Computed values

Q: What does ωB97M-V/C-PCM//B3LYP-D4 give for OH⁻-induced Ge–Ge cleavage of GeH2(GeH3)-GeH3 in water (cluster model for Ge) (no further explicit waters, etchant at 1 mol/L, associative path) (remark: this method missed its lab check; with so few waters the separated reactants lie too high, so the etchant seems too reactive)?
A: The product-complex free energy at 25 °C, referenced to the free reactants is 18.7 kJ mol⁻¹.

Task: estimate the HSE06 (partly with r²SCAN force constants) + T-matrix and Boltzmann transport result for a rhodium dopant on an indium site in rhombohedral indium gallium zinc oxide (ZnInGaO4) [R3m, no. 160] (ordered model, charge q = 0, n_def = 1×10²⁰ cm⁻³) (remark: the same calculation in r2SCAN missed its lab check; the real, disordered material conducts heat much less well).
Answer: mode-averaged phonon-defect scattering rate at ν = 0.5 THz 0.0042 ns⁻¹, mode-averaged phonon-defect scattering rate at ν = 1 THz 0.065 ns⁻¹, mode-averaged phonon-defect scattering rate at ν = 1.5 THz 0.34 ns⁻¹, mode-averaged phonon-defect scattering rate at ν = 2 THz 1.0 ns⁻¹, mode-averaged phonon-defect scattering rate at ν = 3 THz 33 ns⁻¹ and mode-averaged phonon-defect scattering rate at ν = 4 THz 26 ns⁻¹

Q: What does r2SCAN meta-GGA give for a complex of a nitrogen dopant on an oxygen site and a copper dopant on a zinc site in B4 zinc oxide (ground-state configuration in each charge state) (remark: not checked against measurements)?
A: The lowest principal value of the defect elastic dipole, q = +2, Fermi energy at the valence-band maximum (expansion positive) is 10.6 eV, the middle eigenvalue of the elastic dipole tensor, charge state +2, E_F at the valence band maximum (positive for lattice expansion) is 18.6 eV and the highest elastic dipole principal value for the defect with charge +2, Fermi level at the top of the valence band (expansion positive) is 21.3 eV.

Task: estimate the r²SCAN on HSE06 geometries result for a complex of the nitrogen vacancy and a zinc dopant on an aluminum site in w-aluminum nitride (charge +1, spin 1/2, about Cs symmetry, nucleus: N with 4 Al at 1.85 to 1.91 Å, 1.85 Å from the atom with the most spin, mean of 2 alike).
Answer: C_Q(¹⁴N) 0.46 MHz and local spin population from Voronoi analysis 0.030 electrons

Task: estimate the DFT (PBEsol) result for a-Ta48N12O40 (melted and then quenched) (remark: not fully relaxed; a learned potential made the glass).
Answer: N(E_F) 0.30 states/(eV atom)

Q: What does RPBE//rev-vdW-DF2 give for the reaction Al(EtCp)Cl2* → Al(EtCp)Cl* + Cl* on Al-terminated NiAl(100)?
A: The E_TS − E(gas-phase reactant) is -1.21 eV.

Q: What does HISS give for Sn on Hf's site next to interstitial H in monoclinic HfO2 [P21/c] (net spin 1 μB at charge 0 and 0 μB at charge -1, in a metastable form at charge 0) (remark: one charge is never the lowest (negative U); it has rearranged away from the named sites; one vibration describes it poorly; the host also self-traps holes; such values missed their lab check)?
A: The emission FWHM at 0 K for hole capture in charge state -1 is 0.59 eV.

Task: estimate the LAK on r²SCAN geometries result for an O atom (neighbours Ga at 1.83 Å (which has 3 O), Ga at 1.89 Å (3 O), Ga at 2.01 Å (6 O); 2.16 Å from the defect) at an O vacancy with one H 2.9 Å away (charge 0; as H on metal; the missing O was bonded to 3 Ga; the metals nearest to the vacant site are Ga at 1.4 Å, Ga at 1.8 Å, Ga at 2.6 Å, Ga at 3.4 Å and Ga at 3.5 Å) in amorphous Ga2O3 (remark: not checked against measurements; a learned potential made the glass; this form is never the stable one in HSE06).
Answer: Fermi contact coupling A_iso of ¹⁷O -45.8 MHz, oxygen-17 principal hyperfine parameter A of smallest magnitude -32.6 MHz, intermediate-magnitude principal value of the ¹⁷O hyperfine tensor -32.8 MHz and principal value of A(¹⁷O) with the largest magnitude -72.1 MHz

Q: What does PBE0-D3(BJ) on a saddle from the learned potential OrbMol-v2 give for the vapor-phase oxidative addition (OA) step MoI4 + Si2H6 → Mo(SiH3)2I4 (remark: not checked against measurements; DFT didn't confirm this saddle)?
A: The TS electronic energy relative to the isolated reactants (singlet surface, step 2 of 2) is 76.4 kJ mol⁻¹.

Task: estimate the r²SCAN+rVV10 result for the reaction HF(g) → F(surface) + 1/2 H2(g) on Ir(111), with a quarter layer of O in fcc hollows (2×2), after adsorbing 3.9 F per nm² (1.02 nm² cell) (remark: this method missed its lab check).
Answer: mean reaction energy between zero coverage and this coverage 0.10 eV

Q: What does r²SCAN with a full core hole give for an O atom (neighbours Ga at 1.84 Å (which has 5 O), Ga at 1.87 Å (4 O), Ga at 1.97 Å (6 O)) in non-crystalline In-Ga oxide of metal composition In:Ga = 1:5 (pristine, quenched model 8, 1 eV broadening, energies calibrated against the measured ZnO peak) (remark: not checked against measurements; a learned potential made the glass)?
A: The cross section at the 1st of 2 maxima in the O K-edge NEXAFS spectrum is 1.67 Mb and the X-ray absorption cross-section σ at the 2nd of 2 O K-edge peaks is 0.99 Mb.

Q: What does HSE06 on r²SCAN geometries give for an O atom (bonded to 2 In and 2 Ga; 2.67 Å from the defect) at an O vacancy (charge 0; the missing O was bonded to 2 In and 1 Ga; nearest metals Ga at 1.6 Å, In at 2.0 Å, In at 2.6 Å, In at 3.1 Å and In at 3.4 Å) in amorphous In-Ga oxide (In:Ga = 2:1) (remark: such values missed their lab check; a learned potential made the glass; the sign means little, as η is near 1)?
A: The ¹⁷O NMR quadrupolar coupling parameter C_Q is 2.13 MHz.